gaseous CFBr⁺, doublet, cation of: bromofluoromethylene by ωB97X-D3(BJ) → C–F distance 1.229 Å, C–Br distance 1.751 Å, θ_Br-C-F 130 deg
Si at the Σ5 (310)[001] symmetric tilt grain boundary in bcc Mo, one solute atom per 0.78 nm² by RPBE (remark: only its sign in r2SCAN was checked against measurements) → Rice-Wang ΔW_sep per solute, most favorable free-surface site on either side of the fracture (< 0 embrittling) -0.95 eV
orthorhombic RhSi (rhodium silicide) [#62], H trapped at a vacancy of Rh by r2SCAN+rVV10 on rescaled r2SCAN geometries (remark: not checked against measurements) → base-10 logarithm of the number of vacancies per host atom needed to bind half of the hydrogen atoms at 100 °C -6.8, base-10 logarithm of the number of vacancies per host atom needed to bind half of the hydrogen atoms at 400 °C -3.8, base-10 logarithm of the number of vacancies per host atom needed to bind half of the hydrogen atoms at 800 °C -2.3
tetragonal Ta₂Si (ditantalum silicide) [#140], C-on-Si substitution by RPBE (remark: not checked against measurements) → formation energy relative to the most stable C site in the extreme Ta-rich limit, where a native defect has zero formation energy 0.00 eV, formation energy relative to the most stable C site in the extreme Si-rich limit, where a native defect has zero formation energy 1.34 eV, defect formation energy relative to the lowest-energy C site, with chemical potentials halfway between their extremes 0.00 eV
NCO⁺ formation by elimination of neutral NbCl₄ from gas-phase NbCl₄(NCO)⁺ by ωB97M-V//ωB97X-D3(BJ) (remark: not checked against measurements) → reaction energy for dissociation at 0 K 4.60 eV
CF₃CHO(ads) on Rh(211) by rev-vdW-DF2 → ZPE change on adsorption 0.01 eV, net atoms-in-molecules (AIM) charge of the adsorbate -0.53 e, ΔΦ upon adsorption (1 adsorbate per 1.07 nm²) 0.41 eV, harmonic ν_max of the adsorbate 2806 cm^-1
gaseous IrHCl3⁺, singlet, cation of: trichlorohydridoiridium by B2GP-PLYP-D3(BJ)//ωB97X-D3(BJ) → electronic energy of the triplet state with respect to the singlet state 0.73 eV
CH₃C(O)₂CC(CH)O(ads) on Ru(101̄5) by RPBE//rev-vdW-DF2 (remark: the same calculation in rev-vdW-DF2 missed its lab check) → formation energy relative to CH₄(g), H₂O(g) and H₂(g) 7.53 eV
clean anatase TiO₂(101) surface, ordered monolayer of the amine C18H39N (R-NH2 → RNH2*, R = octadecyl), 3.45 molecules/nm², 2 per cell by r2SCAN+rVV10 on rev-vdW-DF2 geometries (remark: not checked against measurements) → energy of reaction per attached molecule starting from the unfunctionalised substrate and the gas (negative if downhill) -2.74 eV
H-covered Si(110) surface, apart from the reacting sites, reaction PH3(g) → PH2* + H* (dissociative adsorption) at two bonded surface atoms (bare Ge and bare Ge), surface supercell of 1.25 nm² by transition-state theory on rev-vdW-DF2//r2SCAN+rVV10 (remark: r2SCAN+rVV10 missed its lab check on barriers) → log10 k (s⁻¹) for barrier crossing from the adsorbed state, 800 °C 9.0, log10 k (s⁻¹) for barrier crossing from the adsorbed state, 1000 °C 9.5
I atom elimination from ScCl₂I upon gas-phase electron capture to leave the ScCl₂⁻ anion by CCSD(T)//ωB97X-D3(BJ) (remark: not checked against measurements; spin-contaminated) → thermochemical threshold at 0 K 2.17 eV
F⁻ production by DEA to gas-phase CF₃CF₂CH₃ with CH₃CF₂CF₂ as the neutral fragment, parent molecule: 1,1,1,2,2-pentafluoropropane by B2GP-PLYP-D3(BJ)//ωB97X-D3(BJ) (remark: not checked against measurements) → thermochemical threshold at 0 K 1.93 eV